{"formula": "Bi3SbO6", "sg": "Pc", "xc": "DFT-PBEsol", "mean separation ⟨d⟩ between bismuth and its 5 closest neighbors [Å]": 2.329, "mean separation ⟨d⟩ between antimony and its 5 closest neighbors [Å]": 2.217}